DFT results

| compound | system | theory | remark | harmonic wavenumber (intensity-weighted mean) [cm-1] |
|---|---|---|---|---|
| OH-terminated amorphous SiO2 (4.1 OH nm⁻²) | band of the antisymmetric C-H stretch of CH3 bonded to N (mixed with the antisymmetric C-H stretch of CH3 bonded to C; the higher in wavenumber of 2 such; 2 modes per cell) at the reacting site before the step (O)2Hf(NEtMe)2* + H2O → (O)2Hf(NEtMe)(OH)* + HNEtMe (earlier: Hf(NEtMe)4 binds at O-H and loses NEtMe as HNEtMe, then the grafted group loses NEtMe as HNEtMe to another O-H), 1.5 nm² cell | rev-vdW-DF2 | such values missed their lab check in r2SCAN+rVV10; one small patch, and a learned potential made the glass | 3012 |